LDA gives wurtzite Ga0.75Sc0.25N with Y on 16.7% of the cation sites (stress-free, one quasi-random Ga28Sc12Y8N48 cell, single domain) (remark: not checked against measurements) a C11 of 248 GPa, a C12 of 144 GPa, a C13 of 126 GPa, a C33 of 184 GPa and a C44 of 71 GPa.
r²SCAN+rVV10 predicts that wurtzite AlN with 25% B on the cation sublattice, the B atoms filling neighboring basal planes in turn (fully relaxed Al36B12N48 supercell, single-domain) (remark: not checked against measurements) has a C11 of 358 GPa, a C12 of 116 GPa, a C13 of 116 GPa, a C33 of 418 GPa and a C44 of 114 GPa.
r²SCAN+rVV10 predicts that orthorhombic Pca2_1 Hf0.5Zr0.5O2 with La and Si on 12.5% and 6.25% of the cation sites and compensating V_O on 3.12% of the O sites (cell and ions relaxed to zero stress, single Hf13Zr13La4Si2O62 SQS cell, single-domain state, 1 along the long axis, 3 along P measured from the fluorite phase) (remark: not checked against measurements) has a C11 of 293 GPa, a C22 of 294 GPa, a C33 of 316 GPa, a C23 of 106 GPa, a C13 of 110 GPa and a C12 of 118 GPa.
HSE06 gives polar orthorhombic (Pca21) HfO2 with Ce on 18.8% of the cation sites (stress-free, one quasi-random Hf26Ce6O64 cell, single domain, axis 1 the long one and 3 along the polarization as counted from fluorite) (remark: not checked against measurements) a C11 of 332 GPa, a C22 of 405 GPa, a C33 of 399 GPa, a C23 of 141 GPa, a C13 of 108 GPa and a C12 of 139 GPa.
HSE06 predicts that Mg and Ti co-doped wurtzite AlN (8.33% and 8.33% of cation sites, respectively) (zero stress, single Al40Mg4Ti4N48 SQS, monodomain state) (remark: not checked against measurements) has a C11 of 368 GPa, a C12 of 142 GPa, a C13 of 117 GPa, a C33 of 310 GPa and a C44 of 113 GPa.
r2SCAN predicts that w-GaN:La with La at 8.33% of cation sites ((0001) film, +1% epitaxial strain, one Ga44La4N48 SQS supercell, single-domain state) (remark: not checked against measurements) has a C11 of 288 GPa, a C12 of 114 GPa, a C13 of 96 GPa, a C33 of 320 GPa and a C44 of 83 GPa.
PBEsol predicts that Mg and Ti co-doped wurtzite GaN (16.7% and 16.7% of cation sites, respectively) (zero stress, single Ga32Mg8Ti8N48 SQS, monodomain state) (remark: not checked against measurements) has a C11 of 286 GPa, a C12 of 127 GPa, a C13 of 106 GPa, a C33 of 274 GPa and a C44 of 75 GPa.
r2SCAN gives polar o-HfO2 with 3.12% of the cations replaced by Ca and 1.56% of the O sites left vacant as compensation (film orientation (001), biaxial strain -2%, alloy model: one Hf31CaO63 SQS, domain state: single, tensor axes: 1 = long axis, 3 = P direction from the fluorite reference) (remark: not checked against measurements) a C11 of 447 GPa, a C22 of 409 GPa, a C33 of 430 GPa, a C23 of 151 GPa, a C13 of 140 GPa and a C12 of 195 GPa.
PBEsol predicts that nitrogen-doped polar orthorhombic HfO2 (space group Pca2_1), N on 3.12% of anion sites, compensating V_O on 1.56% of O sites ((111) layer strained +2% along both in-plane axes, Hf32O61N2 cell, single ferroelectric domain, long axis labeled 1, polarized along axis 3 relative to the fluorite structure) (remark: not checked against measurements) has a C11 of 315 GPa, a C22 of 371 GPa, a C33 of 379 GPa, a C23 of 117 GPa, a C13 of 87 GPa and a C12 of 113 GPa.
r²SCAN+rVV10 predicts that polar o-HfO2 with 12.5% of the cations replaced by Sc and 3.12% of the O sites left vacant as compensation (film orientation (001), biaxial strain -2%, alloy model: one Hf28Sc4O62 SQS, domain state: single, tensor axes: 1 = long axis, 3 = P direction from the fluorite reference) (remark: not checked against measurements) has a C11 of 437 GPa, a C22 of 417 GPa, a C33 of 430 GPa, a C23 of 154 GPa, a C13 of 139 GPa and a C12 of 196 GPa.
PBEsol gives polar orthorhombic (Pca21) HfO2 with Sc on 6.25% of the cation sites and F on 3.12% of the anion sites (stress-free, one quasi-random Hf30Sc2O62F2 cell, single domain, axis 1 the long one and 3 along the polarization as counted from fluorite) (remark: not checked against measurements) a C11 of 383 GPa, a C22 of 389 GPa, a C33 of 385 GPa, a C23 of 129 GPa, a C13 of 114 GPa and a C12 of 148 GPa.
LDA gives Mg and Ti co-doped wurtzite AlN (16.7% and 16.7% of cation sites, respectively) ((0001) film, 0% epitaxial strain, one Al32Mg8Ti8N48 SQS supercell, single-domain state) (remark: not checked against measurements) a C11 of 325 GPa, a C12 of 145 GPa, a C13 of 127 GPa, a C33 of 241 GPa and a C44 of 97 GPa.
r2SCAN gives polar o-Hf0.5Zr0.5O2 with 3.12% of the cations replaced by Mg and 1.56% of the O sites left vacant as compensation (film orientation (111), biaxial strain -1%, alloy model: one Zr16Hf15MgO63 SQS, domain state: single, tensor axes: 1 = long axis, 3 = P direction from the fluorite reference) (remark: not checked against measurements) a C11 of 379 GPa, a C22 of 398 GPa, a C33 of 396 GPa, a C23 of 133 GPa, a C13 of 116 GPa and a C12 of 148 GPa.
PBEsol gives Pca2₁ Hf0.5Zr0.5O2 with 6.25% Ce on the cation sites (film orientation (111), biaxial strain +2%, alloy model: one Hf15Zr15Ce2O64 SQS, domain state: single, tensor axes: 1 = long axis, 3 = P direction from the fluorite reference) (remark: not checked against measurements) a C11 of 294 GPa, a C22 of 361 GPa, a C33 of 356 GPa, a C23 of 115 GPa, a C13 of 85 GPa and a C12 of 110 GPa.
PBEsol gives Ca and Si co-doped wurtzite GaN (4.17% and 4.17% of cation sites, respectively) (zero stress, single Ga44Ca2Si2N48 SQS, monodomain state) (remark: not checked against measurements) a C11 of 325 GPa, a C12 of 125 GPa, a C13 of 97 GPa, a C33 of 356 GPa and a C44 of 86 GPa.
r2SCAN gives w-AlN:Lu with Lu at 8.33% of cation sites ((0001) film, +3% epitaxial strain, one Al44Lu4N48 SQS supercell, single-domain state) (remark: not checked against measurements) a C11 of 320 GPa, a C12 of 102 GPa, a C13 of 109 GPa, a C33 of 256 GPa and a C44 of 125 GPa.